DFT results

Rb3PSe4 [Pnma] by r2SCAN+rVV10 → atomic volume 32.8 Å^3/atom
WAs2 (tungsten diarsenide) [C2/m] by DFT (PBEsol) → atomic volume 16.7 Å^3/atom